Computed values

## monoclinic Al2In4P2Sb3As [#6]
DFT (PBEsol) results
formation enthalpy: -0.16 eV per atom

## tetragonal Mo5W2Nb [#139], neutral antisite W on the Nb sublattice, supercell of 32 atoms
r2SCAN+SOC results
density of electronic states g(E) within roughly 0.4 eV on either side of the Fermi level: 0.471 states/eV per atom

## monoclinic Al6Ag5 [#12]
DFT (r2SCAN) results
average volume per atom: 16.4 Å^3/atom

## trigonal Ga2InN2As [#156], neutral missing As atom, 24-atom supercell, elemental reference states
DFT (r2SCAN) results
energy of formation: 1.68 eV

## trigonal ordered Hf0.125Zr1.875S [#156]
AM05 results
density of electronic states g(E) within roughly 0.4 eV on either side of the Fermi level: 0.578 states/eV per atom

## tetragonal Ni14MnAs [#123]
HISS results
largest local spin magnetic moment μ_spin: 4.055 μB

## tetragonal Zn2Cu4Y [#139], (100)-oriented surface, 9.5-Å-thick slab
hybrid DFT (HSE06) results
WF: 4.05 eV

## rhombohedral NiCo4WSi9 [#160], neutral missing Si atom (site 5 of 9), 45-atom supercell, elemental reference states
hybrid DFT (HSE06) results
remark: doubtful: it includes the strain energy of another functional's geometry
energy of formation: 2.79 eV

## tetragonal InPd6Zr [#123]
hybrid DFT (HSE06) results
calculated band-gap energy: 0.00 eV

## Ge2SnF8, sheet
vdW-DF2 results
conduction band minimum below the vacuum level: 3.95 eV

## tetragonal CdCoMnSi [#99]
MACE-MPA-0 (machine-learned potential) results
remark: without LO-TO splitting
highest optical phonon frequency at Γ: 298 1/cm

## trigonal Sn2NiPd [#164], (10-10)-oriented surface, 10.4-Å-thick slab
DFT (PBEsol) results
remark: doubtful
density of electronic states g(E) within roughly 0.2 eV on either side of the Fermi level: 0.501 states/eV per atom

## rhombohedral MoCrF6 [#148], Mo-site Bi, 1/4 substitution
hybrid DFT (HSE06) results
calculated maximum gap around the Fermi energy: 2.977 eV
calculated energy of the lowest unoccupied state relative to the highest occupied state: 2.977 eV
total magnetization of the cell: 21 μB
largest local spin magnetic moment μ_spin: 2.610 μB

## tetragonal Pb3BaSeS3 [#139]
vdW-DF2 results
calculated band-gap energy: 0.95 eV

## monoclinic ordered NbSe0.25S2.75 [#6]
r2SCAN+D3(BJ) results
formation enthalpy: -1.01 eV per atom

## Al3MoTi2, (100) film, with a thickness of about 8 Å, orientation given in the ordered crystal's own axes
DFT (PBEsol) results
calculated band-gap energy: 0.00 eV

## TiV3 [Cmcm]
rVV10 results
remark: doubtful: it includes the strain energy of another functional's geometry
formation enthalpy: 0.06 eV per atom

## NiSnBi [R-3m], (11-20) surface, 4.2 Å film
hybrid DFT (HSE06) results
remark: doubtful
calculated minimum direct band gap: 0.489 eV

## BeP2 [C2/c], Sc substituting for Be (site 2 of 2), 1 in 8
DFT (PBEsol) results
remark: doubtful
substitution energy E_sub: 0.86 eV

## rhombohedral Pb2Mo6Nb6SiGe [#146]
DFT (PBEsol) results
stiffness matrix element C33: 325.6 GPa
stiffness matrix element C44: 113.1 GPa
max. Γ phonon freq. (computed cell): 283.8 1/cm
Nb3Mo3PbGe–Nb3Mo3PbSi mixing energy (R3 endmembers as reference): -0.746 meV atom⁻¹
Hill-averaged Poisson ratio: 0.293
isotropic aggregate VP: 5.787 km s⁻¹

## SrIr2Si2 [I4/mmm], neutral N interstitial, 25-atom cell
optB88-vdW results
density of electronic states g(E) within roughly 0.4 eV on either side of the Fermi level: 0.300 states/eV per atom

## trigonal HgCd2SSe2 [#156], (11-20)-oriented surface, 4.3-Å-thick slab
vdW-DF-cx results
conduction band minimum below the vacuum level: 4.09 eV

## K2PbZrSe4 [P2/m], Cl substituting for Se (6-fold site), 1 in 16
DFT (PBEsol) results
remark: doubtful
calculated maximum gap around the Fermi energy: 0.349 eV

## monoclinic Ag2GeTe3 [#9], Ge-site Ga, 1/6 substitution
MACE-MPA-0+D3(BJ) (machine-learned potential) results
substitution energy E_sub: -0.71 eV